Computed values

crystal & space group & theory & result \\
\hline
Zr$_2$Pd$_3$In & P-3m1, trigonal & r2SCAN & B$_0$ 140 GPa \\
Pd$_5$Pt$_6$Al & Immm, orthorhombic & r2SCAN & D(E$_F$) with spin-orbit interaction 1.18 per eV per atom \\